{"formula": "Ti2WCr2Mo", "sg": "C2/m", "case": "on the lattice of Zr2WCr2Mo", "xc": "DFT-r2SCAN", "average nearest-neighbor distance [Å]": 2.734, "average distance from the Ti site to its 16 nearest neighbors [Å]": 3.090}
{"formula": "Ni₂Co₂PtAl₅", "sg": "C2/m", "case": "on the lattice of Ir2Co2PtAl5", "xc": "DFT-PBEsol", "average nearest-neighbor distance [Å]": 2.505, "average distance from the Ni site to its 14 nearest neighbors [Å]": 2.724}
{"formula": "C₆H₈Br₂N₂Ni", "sg": "P2/c", "case": "on the lattice of C6H8Cl2N2Ni", "xc": "r²SCAN+rVV10", "average nearest-neighbor distance [Å]": 1.268, "average distance from the Br site to its 3 nearest neighbors [Å]": 2.340}
{"formula": "MnCu₂TeO₆", "sg": "R3", "case": "+1.5% biaxial strain in the (0001) plane, other dimensions held", "xc": "DFT-PBEsol", "remark": "doubtful", "average nearest-neighbor distance [Å]": 1.945, "longest Mn bond length in the first coordination shell [Å]": 1.934}
{"formula": "Au₂CuGa", "sg": "Fm3̄m", "case": "on the lattice of Au2CuSn", "xc": "DFT-r2SCAN", "average nearest-neighbor distance [Å]": 2.846, "average distance from the Ga site to its 8 nearest neighbors [Å]": 2.846}
{"formula": "La₂FeScSe₆", "sg": "Fm3̄m", "case": "on the lattice of La2FeAlSe6", "xc": "DFT-PBEsol", "average nearest-neighbor distance [Å]": 2.540, "average distance from the Sc site to its 6 nearest neighbors [Å]": 2.512}
{"formula": "Mg6CuGa", "sg": "Amm2", "case": "+0.75% shear strain between [100] and [010]", "xc": "DFT-r2SCAN", "average nearest-neighbor distance [Å]": 2.941, "minimum first-shell coordination distance d_min of Ga [Å]": 2.955, "longest Ga bond length in the first coordination shell [Å]": 3.119}
{"formula": "Sc2TaNbO8", "sg": "P2", "case": "on the lattice of Lu2TaNbO8", "xc": "DFT-r2SCAN", "average nearest-neighbor distance [Å]": 1.974, "average distance from the Sc site to its 8 nearest neighbors [Å]": 2.371}
{"formula": "In₃Al₄P₄Bi₃", "sg": "R3m", "case": "on the lattice of In3Al4P4Sb3", "xc": "DFT-r2SCAN", "average nearest-neighbor distance [Å]": 2.520, "average distance from the Bi site to its 4 nearest neighbors [Å]": 2.759}
{"formula": "Cd2Hg4S3Se3", "sg": "P3m1", "case": "+3.6% biaxial strain in the (0001) plane, other dimensions held", "xc": "DFT-r2SCAN", "average nearest-neighbor distance [Å]": 2.644, "minimum first-shell coordination distance d_min of Hg [Å]": 2.613, "longest Hg bond length in the first coordination shell [Å]": 2.727}
{"formula": "ScCuNiGe₂", "sg": "I4̄m2", "case": "on the lattice of YCuNiGe2", "xc": "DFT-PBEsol", "average nearest-neighbor distance [Å]": 2.513, "average distance from the Sc site to its 16 nearest neighbors [Å]": 3.137}
{"formula": "LiSrH₃", "sg": "Pm3̄m", "case": "on the lattice of LiBaH3", "xc": "DFT-PBEsol", "average nearest-neighbor distance [Å]": 2.138, "average distance from the Sr site to its 12 nearest neighbors [Å]": 2.792}